Computed values

compound	space group	theory	V/N [Å3/atom]
PbAgBi	No. 186	DFT-r2SCAN	28.4
NbV2In	No. 123	DFT-HSE06	16.4